Computed values

| Compound | Symmetry | Method | Remark | Highest zone-center phonon frequency [cm⁻¹] |
|---|---|---|---|---|
| PbTiI₆ | R3 | vdW-DF2 | without LO-TO splitting | 169 |